At the r2SCAN level, PdTe5 [P-3m1, no. 164] shows a net magnetization of 0.00 μB/atom.

At the r2SCAN level, CsLaP2S6 [P21/c, no. 14] shows a net magnetization of 0.00 μB/atom.

At the r2SCAN+U level, Ca8AlCr7F40 [P-1, no. 2] (remark: the magnetic order is undecided) shows a net magnetization of 0.05 μB/atom.

At the r2SCAN level, SrPbTi2O6 [Amm2, no. 38] shows a net magnetization of 0.00 μB/atom.